DFT results

Q: What does r²SCAN give for monoclinic double perovskite Sr2YbNbO6?
A: The number of electrons in occupied 2p states per O atom is 5.0 and the O 2p-band center vs. VBM (occupied states) is -2.30 eV.

Task: estimate the r²SCAN+rVV10 result for C8H15NO6 (space group P21).
Answer: number of electrons in occupied 2p states per N atom 3.7 and N 2p-band center vs. VBM (occupied states) -5.45 eV

Task: estimate the r²SCAN result for Mg3ZnIn (space group C2/m).
Answer: number of electrons in occupied 3d states per Zn atom 10, mean energy of the filled zinc 3d states measured from the Fermi level -7.65 eV, number of electrons in occupied 5s states per In atom 1.5, mean energy of the filled indium 5s states measured from the Fermi level -5.38 eV, number of electrons in occupied 5p states per In atom 3.0 and mean energy of the filled indium 5p states measured from the Fermi level -2.94 eV

Q: What does r²SCAN+rVV10 give for La2Y3ScTe6 (space group C2/m)?
A: The number of electrons in occupied 5s states per Te atom is 1.6, the mean energy of the filled tellurium 5s states measured from the Fermi level is -12.68 eV, the number of electrons in occupied 5p states per Te atom is 4.5 and the mean energy of the filled tellurium 5p states measured from the Fermi level is -4.41 eV.

Task: estimate the r²SCAN result for LaCu3Zn2 (space group Cmmm).
Answer: number of electrons in occupied 3d states per Zn atom 10 and mean energy of the filled zinc 3d states measured from the Fermi level -7.37 eV

Task: estimate the r²SCAN+rVV10 result for Ba2CuAs2 (space group C2/m).
Answer: number of electrons in occupied 4p states per As atom 4.6 and mean energy of the filled arsenic 4p states measured from the Fermi level -2.56 eV

Task: estimate the r²SCAN result for Gd2LuSbO7 (space group Imma).
Answer: number of electrons in occupied 5d states per Gd atom 1.1, Gd 5d-band center vs. VBM (occupied states) -3.00 eV, number of electrons in occupied 4f states per Gd atom 7.1, Gd 4f-band center vs. VBM (occupied states) -3.10 eV, number of electrons in occupied 5d states per Lu atom 1.2 and Lu 5d-band center vs. VBM (occupied states) -3.00 eV

Q: What does r²SCAN give for Zr4N (space group Cmce)?
A: The number of electrons in occupied 4d states per Zr atom is 2.9, the mean energy of the filled zirconium 4d states measured from the Fermi level is -1.47 eV, the number of electrons in occupied 2p states per N atom is 4.1 and the mean energy of the filled nitrogen 2p states measured from the Fermi level is -4.77 eV.

Task: estimate the r²SCAN+rVV10 result for C8H7BrO3 (space group C2/c).
Answer: number of electrons in occupied 4p states per Br atom 5.0 and Br 4p-band center vs. VBM (occupied states) -2.40 eV

Task: estimate the r²SCAN result for CrPd4Cu3 (space group P4/mmm).
Answer: number of electrons in occupied 3d states per Cr atom 4.8, mean energy of the filled chromium 3d states measured from the Fermi level -1.84 eV, number of electrons in occupied 4d states per Pd atom 9.4, mean energy of the filled palladium 4d states measured from the Fermi level -2.89 eV, number of electrons in occupied 3d states per Cu atom 9.8 and mean energy of the filled copper 3d states measured from the Fermi level -2.14 eV

Q: What does r²SCAN give for MgRhCuIn (space group F-43m)?
A: The number of electrons in occupied 5p states per In atom is 2.7 and the mean energy of the filled indium 5p states measured from the Fermi level is -3.43 eV.

Q: What does r²SCAN give for LaIr6Si4 (space group P-6m2)?
A: The number of electrons in occupied 5d states per La atom is 2.3, the mean energy of the filled lanthanum 5d states measured from the Fermi level is -3.50 eV, the number of electrons in occupied 4f states per La atom is 0.2, the mean energy of the filled lanthanum 4f states measured from the Fermi level is -2.28 eV, the number of electrons in occupied 5d states per Ir atom is 8.0 and the mean energy of the filled iridium 5d states measured from the Fermi level is -3.51 eV.